| Compound | Space group | System | Theory | Remark | Result |
|---|---|---|---|---|---|
| amorphous In-Ga-Zn-O (In:Ga:Zn = 2:1:3) | - | In atom (neighbours O at 2.08, 2.09, 2.11, 2.19 and 2.21 Å; nearest metal Zn at 2.94 Å), defect-free, quenched sample 7 | HSE06 ΔSCF on r²SCAN geometries | not checked against measurements; a learned potential made the glass | ΔBE(In 3d) relative to the In mean in the defect-free film -0.34 eV |
| amorphous In-Ga oxide (In:Ga = 1:5) | - | In atom (neighbours O at 2.14, 2.17, 2.24, 2.25 and 2.40 Å; H at 1.72 Å; nearest metal Ga at 3.11 Å; 1.72 Å from the defect) at interstitial H (charge -1; as H on metal; nearest metals In at 1.7 Å, Ga at 2.3 Å, Ga at 2.7 Å, Ga at 2.9 Å and Ga at 3.0 Å) | HSE06 ΔSCF on r²SCAN geometries | not checked against measurements; a learned potential made the glass; usually not the lowest form at this charge; includes a lasting rearrangement of the glass; without the cell's charged background, about 0.2 eV higher per unit of positive charge | ΔBE(In 3d) relative to the In mean in the defect-free film -0.64 eV |
| amorphous In-Ga-Zn oxide (In:Ga:Zn = 2:3:1) | - | In atom (neighbours O at 2.04, 2.07, 2.09, 2.09 and 2.32 Å; nearest metal Zn at 3.06 Å), defect-free, quenched sample 4 | r²SCAN ΔSCF | not checked against measurements; a learned potential made the glass | ΔBE(In 3d) relative to the In mean in the defect-free film -0.27 eV |
| amorphous In-Ga-Zn-O (In:Ga:Zn = 3:1:2) | - | In atom (neighbours O at 2.11, 2.12, 2.14 and 2.19 Å; H at 1.82 Å; nearest metal Zn at 2.95 Å; 1.82 Å from the defect) at interstitial H (charge -1; as H on metal; nearest metals In at 1.8 Å, Zn at 2.0 Å, Ga at 2.7 Å, In at 2.8 Å and Zn at 2.9 Å) | LAK ΔSCF on r²SCAN geometries | not checked against measurements; a learned potential made the glass; usually not the lowest form at this charge; includes a lasting rearrangement of the glass; without the cell's charged background, about 0.2 eV higher per unit of positive charge | ΔBE(In 3d) relative to the In mean in the defect-free film -0.15 eV |
| CuAu-type In0.5Ga0.5As | - | Te_As-Va_As pair, In and Ga in alternate (001) planes (the real alloy is mostly random), charge +2, atom: In with 2 As at 2.70 to 2.76 Å, 1 Te at 2.93 Å and 1 In at 3.05 Å, 1.9 Å from the defect | PBEsol ΔSCF on r²SCAN geometries | such values missed their lab check, which had only other elements; one k-point can split like atoms by about 0.3 eV | In 3d BE shift vs. pristine crystal 0.47 eV |
| amorphous InGaZnO4 capped with amorphous SiO2 (model no. 2) | - | In atom (bonded to 4 O at 2.07 to 2.25 Å and 1 N at 2.09 Å; bonded to the added N; 1.6 Å into the amorphous InGaZnO4 from the interface) at an O vacancy with 2 N in place of 2 O beside it (charge 0; 1.3 Å into the amorphous InGaZnO4 from the interface) in a stack | HSE06 ΔSCF | atoms' shifts narrowly missed their lab check; one small model of the interface; includes a wider rearrangement of the stack; atoms move off their sites | In 3d chemical shift from the average binding energy in the bulk-like region of the amorphous InGaZnO4 in the absence of the defect 0.24 eV |
| amorphous In-Ga-O with In:Ga = 3:1 | - | In atom (neighbours O at 1.99, 2.01, 2.08 and 2.13 Å; nearest metal Ga at 3.14 Å; 2.59 Å from the defect) at interstitial H (charge +1; as a hydroxyl; nearest metals Ga at 2.5 Å, In at 2.6 Å, In at 2.9 Å, In at 3.0 Å and In at 3.1 Å) | LAK ΔSCF on r²SCAN geometries | not checked against measurements; a learned potential made the glass; without the cell's charged background, about 0.2 eV higher per unit of positive charge | ΔBE(In 3d) relative to the In mean in the defect-free film 0.76 eV |
| amorphous In-Ga-Zn-O (In:Ga:Zn = 10:1:1) | - | In atom (neighbours O at 2.05, 2.13, 2.15, 2.28 and 2.29 Å; H at 1.92 Å; nearest metal In at 3.19 Å; 1.92 Å from the defect) at interstitial H (charge -1; as H on metal; nearest metals In at 1.9 Å, In at 2.1 Å, Ga at 2.3 Å, Ga at 2.6 Å and In at 2.8 Å) | LAK ΔSCF on r²SCAN geometries | not checked against measurements; a learned potential made the glass; usually not the lowest form at this charge; without the cell's charged background, about 0.2 eV higher per unit of positive charge | ΔBE(In 3d) relative to the In mean in the defect-free film -0.44 eV |
| amorphous In-Zn-O with In:Zn = 1:1 | - | In atom (with a share of the trapped electrons; neighbours O at 2.18, 2.21, 2.24 and 2.34 Å; nearest metal Zn at 2.72 Å; 3.32 Å from the defect) at interstitial H (charge -1; as a hydroxyl; nearest metals Zn at 2.5 Å, Zn at 2.6 Å, Zn at 2.7 Å, In at 2.9 Å and Zn at 3.2 Å) | r²SCAN ΔSCF | not checked against measurements; a learned potential made the glass; it may ionize in a larger cell; metals trap two of the electrons, and in HSE06 such forms are almost never as stable as charge +1; without the cell's charged background, about 0.2 eV higher per unit of positive charge | ΔBE(In 3d) relative to the In mean in the defect-free film -0.51 eV |
| amorphous In-Ga-Zn-O (In:Ga:Zn = 1:3:6) | - | In atom (neighbours O at 2.05, 2.07, 2.14, 2.24, 2.33 and 2.60 Å; nearest metal Zn at 2.98 Å), defect-free, quenched sample 5 | HSE06 ΔSCF on r²SCAN geometries | not checked against measurements; a learned potential made the glass | ΔBE(In 3d) relative to the In mean in the defect-free film 0.41 eV |
| non-crystalline InGaZnO4 | - | In atom (neighbours O at 2.12, 2.13, 2.14, 2.16, 2.19 and 2.24 Å; nearest metal Zn at 3.05 Å; 2.8 Å from the defect) at interstitial H (charge +1; as a hydroxyl; nearest metals Ga at 2.3 Å, In at 2.5 Å, Zn at 2.5 Å, In at 2.8 Å and In at 3.4 Å) | LAK ΔSCF on r²SCAN geometries | not checked against measurements; a learned potential made the glass; includes a lasting rearrangement of the glass; without the cell's charged background, about 0.2 eV higher per unit of positive charge | ΔBE(In 3d) relative to the In mean in the defect-free film -0.63 eV |
| beta-Ga2O3 | C2/m | Al on Ga's site next to In on Ga's site, charge 0, on the Ga site with 6 O at 1.94 to 2.07 Å, atom: In with 6 O at 2.07 to 2.21 Å, part of the defect | HSE06 ΔSCF on r²SCAN geometries | such values missed their lab check, which had only other elements | In 3d core-level shift with respect to In_Ga in the 0 charge state 0.03 eV |
| amorphous In-Ga-Zn oxide (In:Ga:Zn = 1:2:1) | - | In atom (with a share of the trapped electrons; neighbours O at 2.13, 2.19, 2.23, 2.30 and 2.47 Å; nearest metal Zn at 2.66 Å; 2.08 Å from the defect) at an O vacancy (charge 0; the missing O was bonded to 2 In, 1 Ga and 1 Zn; nearest metals Zn at 1.7 Å, In at 2.1 Å, In at 2.1 Å, Ga at 2.5 Å and In at 3.3 Å) | HSE06 ΔSCF on r²SCAN geometries | not checked against measurements; a learned potential made the glass | ΔBE(In 3d) relative to the In mean in the defect-free film -0.82 eV |
| amorphous In-Zn-O with In:Zn = 2:1 | - | In atom (with a share of the trapped electrons; neighbours O at 2.12, 2.19, 2.23 and 2.30 Å; nearest metal In at 2.84 Å; 4.78 Å from the defect) at an O vacancy holding one H (charge -1; as H on metal; the missing O was bonded to 4 In; nearest metals In at 2.0 Å, In at 2.2 Å, In at 2.3 Å, In at 2.6 Å and Zn at 3.5 Å) | r²SCAN ΔSCF | not checked against measurements; a learned potential made the glass; it may ionize in a larger cell; metals trap two of the electrons, and in HSE06 such forms are almost never as stable as charge +1; without the cell's charged background, about 0.2 eV higher per unit of positive charge | ΔBE(In 3d) relative to the In mean in the defect-free film -0.30 eV |
| amorphous In-Zn-O with In:Zn = 1:5 | - | In atom (with a share of the trapped electrons; neighbours O at 2.18, 2.22 and 2.24 Å; H at 2.45 Å; nearest metal Zn at 2.98 Å; 1.72 Å from the defect) at an O vacancy holding one H (charge -1; as H on metal; the missing O was bonded to 2 In and 1 Zn; nearest metals In at 1.7 Å, Zn at 1.8 Å, In at 2.6 Å, Zn at 2.8 Å and In at 3.0 Å) | LAK ΔSCF on r²SCAN geometries | not checked against measurements; a learned potential made the glass; it may ionize in a larger cell; metals trap two of the electrons, and in HSE06 such forms are almost never as stable as charge +1; without the cell's charged background, about 0.2 eV higher per unit of positive charge | ΔBE(In 3d) relative to the In mean in the defect-free film -0.50 eV |
| amorphous In-Ga-O with In:Ga = 1:2 | - | In atom (with a share of the trapped electrons; neighbours O at 2.13 and 2.17 Å; nearest metal Ga at 2.98 Å; 1.79 Å from the defect) at an O vacancy (charge 0; the missing O was bonded to 2 In and 2 Ga; nearest metals In at 1.8 Å, Ga at 2.1 Å, Ga at 2.1 Å, In at 2.6 Å and Ga at 3.3 Å) | r²SCAN ΔSCF | not checked against measurements; a learned potential made the glass | ΔBE(In 3d) relative to the In mean in the defect-free film -0.32 eV |
| amorphous Al2O3 on amorphous InGaZnO4 | - | In atom (bonded to 4 O at 2.08 to 2.29 Å and 1 In at 3.00 Å; 2.0 Å from the defect's centre; 6.0 Å into the amorphous InGaZnO4 from the other interface) at an O vacancy (charge 0; 6.4 Å into the amorphous InGaZnO4 from the interface) in a stack | r²SCAN ΔSCF on HSE06 geometries | atoms' shifts narrowly missed their lab check; one small model of the interface | In 3d chemical shift from the average binding energy in the bulk-like region of the amorphous InGaZnO4 in the absence of the defect -0.35 eV |
| amorphous In-Ga-Zn oxide (In:Ga:Zn = 3:2:1) | - | In atom (with a share of the trapped electrons; neighbours O at 2.15, 2.23, 2.24, 2.26 and 2.61 Å; nearest metal In at 3.12 Å; 4.34 Å from the defect) at interstitial H (charge -1; as a hydroxyl; nearest metals Ga at 2.5 Å, In at 2.6 Å, Zn at 2.6 Å, Zn at 3.0 Å and In at 3.1 Å) | LAK ΔSCF on r²SCAN geometries | not checked against measurements; a learned potential made the glass; it may ionize in a larger cell; metals trap two of the electrons, and in HSE06 such forms are almost never as stable as charge +1; includes a lasting rearrangement of the glass; without the cell's charged background, about 0.2 eV higher per unit of positive charge | ΔBE(In 3d) relative to the In mean in the defect-free film -0.33 eV |
| amorphous In-Zn-O with In:Zn = 1:3 | - | In atom (with a share of the trapped electrons; neighbours O at 2.21, 2.23, 2.27 and 2.42 Å; nearest metal Zn at 2.75 Å; 1.99 Å from the defect) at an O vacancy holding one H (charge -1; as H on metal; the missing O was bonded to 1 In and 3 Zn; nearest metals Zn at 1.3 Å, In at 2.0 Å, Zn at 2.1 Å, Zn at 2.3 Å and Zn at 3.1 Å) | HSE06 ΔSCF on r²SCAN geometries | not checked against measurements; a learned potential made the glass; it may ionize in a larger cell; metals trap two of the electrons, and in HSE06 such forms are almost never as stable as charge +1; without the cell's charged background, about 0.2 eV higher per unit of positive charge | ΔBE(In 3d) relative to the In mean in the defect-free film -0.31 eV |
| zinc-blende InP | F-43m | N on P's site next to O on P's site, charge +1, atom: In with 1 N at 2.19 Å and 2 P at 2.54 Å, 2.2 Å from the defect | HSE06 ΔSCF on r²SCAN geometries | such values missed their lab check, which had only other elements; one k-point can split like atoms by about 0.3 eV | In 3d BE shift vs. pristine crystal 1.03 eV |
| amorphous In-Ga-Zn-O (In:Ga:Zn = 2:1:2) | - | In atom (neighbours O at 2.03, 2.07, 2.08 and 2.11 Å; nearest metal Ga at 3.32 Å; 2.54 Å from the defect) at interstitial H (charge +1; as a hydroxyl; nearest metals In at 2.5 Å, In at 2.5 Å, In at 2.7 Å, Zn at 3.0 Å and In at 3.3 Å) | LAK ΔSCF on r²SCAN geometries | not checked against measurements; a learned potential made the glass; without the cell's charged background, about 0.2 eV higher per unit of positive charge | ΔBE(In 3d) relative to the In mean in the defect-free film 0.60 eV |
| zinc blende CdTe | - | In_Cd-P_Te pair, charge 0, atom: In with 1 P at 2.51 Å and 3 Te at 2.87 Å, part of the defect | r²SCAN ΔSCF | such values missed their lab check, which had only other elements | In 3d core-level shift with respect to In_Cd in the +1 charge state -0.53 eV; initial-state contribution to the In 3d core-level shift relative to substitutional In on the Cd site in charge state +1 -0.55 eV; In 3d XPS shift due to final-state effects (referenced to indium substituting for cadmium in the +1 charge state) 0.02 eV |
| amorphous In-Ga-Zn oxide (In:Ga:Zn = 2:1:1) | - | In atom (with a share of the trapped electrons; neighbours O at 2.11, 2.16, 2.27 and 2.48 Å; nearest metal In at 2.82 Å; 3.01 Å from the defect) at an O vacancy (charge 0; the missing O was bonded to 2 In, 1 Ga and 1 Zn; nearest metals Ga at 2.2 Å, Zn at 2.2 Å, In at 2.3 Å, In at 2.6 Å and In at 3.0 Å) | LAK ΔSCF on r²SCAN geometries | not checked against measurements; a learned potential made the glass; includes a lasting rearrangement of the glass | ΔBE(In 3d) relative to the In mean in the defect-free film -0.50 eV |
| amorphous In-Ga-Zn-O (In:Ga:Zn = 1:1:2) | - | In atom (with a share of the trapped electrons; neighbours O at 2.14, 2.16, 2.18 and 2.32 Å; nearest metal Ga at 2.58 Å; 4.2 Å from the defect) at interstitial H (charge -1; as a hydroxyl; nearest metals Zn at 2.5 Å, Ga at 2.5 Å, Zn at 2.6 Å, Ga at 2.7 Å and Zn at 2.8 Å) | HSE06 ΔSCF on r²SCAN geometries | not checked against measurements; a learned potential made the glass; metals trap two of the electrons, and in HSE06 such forms are almost never as stable as charge +1; includes a lasting rearrangement of the glass; without the cell's charged background, about 0.2 eV higher per unit of positive charge | ΔBE(In 3d) relative to the In mean in the defect-free film -0.41 eV |
| amorphous In-Ga-Zn-O (In:Ga:Zn = 5:1:6) | - | In atom (neighbours O at 2.06, 2.15, 2.18 and 2.32 Å; H at 1.81 Å; nearest metal Zn at 3.10 Å; 1.81 Å from the defect) at an O vacancy with one H 2.5 Å away (charge -1; as H on metal; the missing O was bonded to 3 In; the metals nearest to the vacant site are In at 1.9 Å, In at 2.2 Å, In at 2.4 Å, In at 2.5 Å and Ga at 3.6 Å) | HSE06 ΔSCF on r²SCAN geometries | not checked against measurements; a learned potential made the glass; it may ionize in a larger cell; metals trap two of the electrons, and in HSE06 such forms are almost never as stable as charge +1; includes a lasting rearrangement of the glass; without the cell's charged background, about 0.2 eV higher per unit of positive charge | ΔBE(In 3d) relative to the In mean in the defect-free film 0.23 eV |
| Al2O3/In0.5Ga0.5As(001) stack (cation-terminated substrate) | - | In atom (bonded to 1 O at 2.37 Å, 2 As at 2.77 to 2.79 Å and 1 Al at 2.79 Å; 1.4 Å from the defect's centre; 0.1 Å into the amorphous Al2O3 from the interface) at an O vacancy (charge 0; 0.8 Å into the amorphous Al2O3 from the interface) in a stack | HSE06 ΔSCF | atoms' shifts narrowly missed their lab check; one small model of the interface; the alloy is an ordered stand-in; atoms move off their sites | In 3d CLS vs. the same atom with the defect absent -0.55 eV |
| amorphous HfO2 on amorphous In2O3 | - | In atom (bonded to 5 O at 2.12 to 2.31 Å; 2.9 Å from the defect's centre; 3.5 Å into the amorphous In2O3 from the interface) at an O vacancy with 2 N in place of 2 O beside it (charge +6; 0.7 Å into the amorphous In2O3 from the interface) in a stack | PBEsol ΔSCF on HSE06 geometries | atoms' shifts narrowly missed their lab check; one small model of the interface; includes a wider rearrangement of the stack; an unsure alignment; atoms move off their sites; the defect has rebonded away from its first site | In 3d CLS vs. the same atom with the defect absent 1.20 eV; initial-state contribution to the In 3d core-level shift relative to the same atom without the defect 1.30 eV; final-state contribution to the In 3d core-level shift relative to the same atom without the defect -0.10 eV |
| amorphous In-Ga-Zn-O (In:Ga:Zn = 4:1:1) | - | In atom (with a share of the trapped electrons; neighbours O at 2.10, 2.12, 2.21 and 2.25 Å; H at 2.35 Å; nearest metal In at 2.99 Å; 1.93 Å from the defect) at an O vacancy with one H 2.5 Å away (charge -1; as H on metal; the missing O was bonded to 4 In; the metals nearest to the vacant site are In at 1.9 Å, In at 2.0 Å, In at 2.0 Å, In at 2.4 Å and In at 3.7 Å) | LAK ΔSCF on r²SCAN geometries | not checked against measurements; a learned potential made the glass; the structure isn't a minimum in HSE06; it may ionize in a larger cell; metals trap two of the electrons, and in HSE06 such forms are almost never as stable as charge +1; includes a lasting rearrangement of the glass; without the cell's charged background, about 0.2 eV higher per unit of positive charge | ΔBE(In 3d) relative to the In mean in the defect-free film -0.08 eV |
| amorphous In-Zn oxide (In:Zn = 5:1) | - | In atom (with a share of the trapped electrons; neighbours O at 2.17, 2.25, 2.30, 2.32 and 2.45 Å; nearest metal Zn at 2.79 Å; 3.53 Å from the defect) at interstitial H (charge -1; as a hydroxyl; nearest metals Zn at 2.4 Å, In at 2.6 Å, In at 2.6 Å, In at 2.7 Å and In at 2.9 Å) | r²SCAN ΔSCF | not checked against measurements; a learned potential made the glass; metals trap two of the electrons, and in HSE06 such forms are almost never as stable as charge +1; includes a lasting rearrangement of the glass; without the cell's charged background, about 0.2 eV higher per unit of positive charge | ΔBE(In 3d) relative to the In mean in the defect-free film -0.18 eV |
| amorphous In-Ga-Zn oxide (In:Ga:Zn = 5:1:3) | - | In atom (neighbours O at 2.09, 2.18, 2.27, 2.28 and 2.38 Å; H at 1.79 Å; nearest metal Zn at 2.95 Å; 1.79 Å from the defect) at an O vacancy with one H 3.0 Å away (charge -1; as H on metal; the missing O was bonded to 1 Ga and 2 Zn; the metals nearest to the vacant site are Ga at 1.6 Å, Zn at 1.7 Å, Zn at 2.0 Å, Zn at 3.0 Å and Zn at 3.2 Å) | HSE06 ΔSCF on r²SCAN geometries | not checked against measurements; a learned potential made the glass; it may ionize in a larger cell; metals trap two of the electrons, and in HSE06 such forms are almost never as stable as charge +1; without the cell's charged background, about 0.2 eV higher per unit of positive charge | ΔBE(In 3d) relative to the In mean in the defect-free film -0.48 eV |
| amorphous In-Ga-O with In:Ga = 1:1 | - | In atom (neighbours O at 2.17, 2.17, 2.20, 2.21, 2.22 and 2.30 Å; nearest metal Ga at 3.09 Å), defect-free, quenched sample 8 | r²SCAN ΔSCF | not checked against measurements; a learned potential made the glass | ΔBE(In 3d) relative to the In mean in the defect-free film -0.15 eV |
| a-HfO2 on a-InGa3Zn2O8 | - | In atom (bonded to 6 O at 2.04 to 2.38 Å; 1.5 Å from the defect's centre; 2.3 Å into the amorphous InGa3Zn2O8 from the interface) at a Ga vacancy with added 2 H (charge +2; spin moment 1 μB; 2.3 Å into the amorphous InGa3Zn2O8 from the interface) in a stack | r²SCAN ΔSCF on HSE06 geometries | atoms' shifts narrowly missed their lab check; one small model of the interface; the mean of any spin-split line; includes a wider rearrangement of the stack; an unsure alignment; atoms move off their sites; the passivant doesn't stay bonded at the defect | In 3d CLS vs. the same atom with the defect absent 0.16 eV |